PW91 gives Cu4SiCO6 (space group C2) a calculated minimum direct band gap of 1.513 eV.